DFT results

At the r2SCAN+rVV10 level, a free-standing (010) film of 6 cation layers cut from polar orthorhombic (Pca21) HfO2 (polar axis c, at -1.5% biaxial strain, bare) (remark: not checked against measurements; the k-mesh can miss a band edge) shows an ionisation energy (mean of both faces) of 7.56 eV, an electron affinity (mean of both faces) of 3.49 eV and a calculated band gap (counting any surface states) of 4.08 eV.

At the HSE06 on r2SCAN+rVV10 geometries level, an unsupported (100) nanosheet comprising 6 cationic layers of orthorhombic Pbcn-ZrO<sub>2</sub> (Miller indices referred to a 5.0 × 5.6 × 5.2 Å cell, 1 H<sub>2</sub>O adsorbed per 29 Å² surface cell on each side) (remark: not checked against measurements; the Pbcn crystal isn't quite a minimum; sensitive to the arrangement of H; the k-mesh can miss a band edge) shows an ionisation energy (mean of both faces) of 7.70 eV, an electron affinity (mean of both faces) of 2.08 eV and a calculated band gap (counting any surface states) of 5.61 eV.

At the one-shot HSE06 on r2SCAN+rVV10 orbitals and geometries level, a freestanding (111)-oriented Hf<sub>0.5</sub>Zr<sub>0.5</sub>O<sub>2</sub> thin film 8 cation layers thick, cut from the ferroelectric orthorhombic Pca2_1 phase (polar axis c, Hf and Zr in alternate planes, in-plane lattice relaxed, with areas as cut, bare) (remark: not checked against measurements; the k-mesh can miss a band edge) shows an ionisation energy (polarization's positive face) of 4.72 eV, an ionisation energy (polarization's negative face) of 8.01 eV, an electron affinity (polarization's positive face) of 2.01 eV, an electron affinity (polarization's negative face) of 5.30 eV and a calculated band gap (counting any surface states) of 2.71 eV.